Computed values

With r2SCAN, we obtain for Ti2HfCN2 (P3m1) an electronic density of states near the Fermi level (within about 0.4 eV) of 0.345 states/eV per atom.

Calculations on a sheet of Sc2SeTe2 (R-3m) (2 layers) with optB86b-vdW yield a CBM depth below vacuum of 5.19 eV.

Calculations on the (10-10) face of rhombohedral BiLi5 (R32, rhombohedral) (d_slab = 6.1 Å) with PBEsol yield a vacuum work function of 2.45 eV.

Calculations on the (11-20) face of WC-type niobium mononitride (P-6m2, hexagonal) (d_slab = 4.4 Å) with LDA (remark: doubtful: it includes the strain energy of another functional's geometry) yield a surface energy of 3.69 J m-2.